Calculations on CoNiB (#69) with DFT (PBEsol) yield a V/N of 8 Å3/atom.

With MACE-MPA-0 (machine-learned potential), we obtain for the (11-20) surface of CdZnS2 (P3m1) (7.9 Å film) a surface energy of 0.3 J/m2.

With vdW-DF-C09, we obtain for InGaSe2 (#123) a DOS near E_F (about ±0.2 eV) of 0.417 states/eV per atom and a mean Fermi speed of 7.692 10⁵ m/s.

Calculations on the (0001) scandium oxide surface (#167) (thickness t = 7.2 Å) with DFT (r2SCAN) yield an electron affinity (EA) of 3.3 eV.